| Crystal | Space group | Case | Method | Remark | Result |
|---|---|---|---|---|---|
| YCdCu | I4mm | - | LDA | - | formation energy -0.19 eV per atom |
| tetragonal La2CuGeAl6 | P4mm, no. 99 | - | HSE06 | - | volume 20.2 Å³ per atom |
| tetragonal InAgAuSn | I-4m2, no. 119 | - | r2SCAN-L | - | density of states within about 0.2 eV of the Fermi level 0.379 states/eV per atom |
| hexagonal CdBaOS | P63mc, no. 186 | - | r2SCAN+D3(BJ)-ATM | - | volume 23.6 Å³ per atom |
| PbGaAlTe4 | P4/nbm | - | PBEsol | - | bulk modulus 32 GPa |
| La2InGe | P4/mmm | - | PET-MAD-S 1.6 (machine-learned potential) | - | volume 28.1 Å³ per atom |
| trigonal Al3Ga2InSb6 | P3m1, no. 156 | +1% (11-20) biaxial strain | LDA | - | volume 29.4 Å³ per atom |
| Ta10SiGe | C2/m | - | rev-vdW-DF2 | doubtful: it includes the strain energy of another functional's geometry | energy of mixing from Ta5Ge and Ta5Si in the Cmmm structure 1.222 meV/atom |
| orthorhombic SrSiAsP | I212121, no. 24 | - | HISS | - | volume 24.1 Å³ per atom |
| monoclinic ZnTeO4 | P2/c, no. 13 | +3.6% (010) biaxial strain | DD-PBE0+SOC | - | computed band gap 3.15 eV |
| Ba2CaTe3 | P-3m1 | - | PBEsol | - | lowest optical phonon at the zone centre (negative if imaginary) 56.95 cm⁻¹; mean electronic relative permittivity 6.564; mean lattice thermal conductivity at 300 K 3.512 W/(m K); lattice thermal conductivity across the c axis at 300 K 3.350 W/(m K); lattice thermal conductivity along the c axis at 300 K 3.835 W/(m K); mean lattice thermal conductivity at 300 K with a single isotope of each element 3.575 W/(m K) |
| orthorhombic Rb4HI2Cl | Cmmm, no. 65 | - | r2SCAN | - | mean distance from I to its 6 nearest neighbours 3.581 Å |
| tetragonal ZnMgTi2Lu4N2 | I4/mmm, no. 139 | same cell size and shape as Sc4Ti2MgZnN2 | MACE-MPA-0 (machine-learned potential) | without LO-TO splitting | highest zone-center phonon frequency 547 cm⁻¹ |
| cubic RuMo | Pm-3m, no. 221 | - | PBEsol | - | mean Fermi velocity 3.516 10⁵ m/s |
| tetragonal FeLiBr4 | I-4, no. 82 | - | SevenNet-0 (machine-learned potential) | without LO-TO splitting | highest zone-center phonon frequency 257 cm⁻¹ |
| AgIF6 | Fm-3m | - | SCAN0 | - | computed band gap 4.11 eV |